orthorhombic Cs3CdGaO4 in P212121
functional: r2SCAN
E_form: -1.62 eV per atom

CuAu-type CuGaS2
functional: TASK
calculated bandgap: 1.47 eV
observed: CuGaS2 (I-42d): band gap 2.33 eV

Sr4Mg8In3Ga3Al2N16 in Cm
functional: r2SCAN
magnetic moment: 0.00 μB per atom

tetragonal Mg4In in I4/m
functional: r2SCAN
density: 3.13 g/cm^3
energy relative to competing phases: 18 meV atom⁻¹
cohesive energy: 1.92 eV per atom
electronic density of states at the Fermi level N(EF): 0.38 per eV per atom